Simulation summary

[HSE06] K2HgBr2Cl2 in C2/m, #12 (remark: doubtful: it includes the strain energy of another functional's geometry): mixing enthalpy with respect to C2/m K2HgCl4 and C2/m K2HgBr4 = 2.823 meV/atom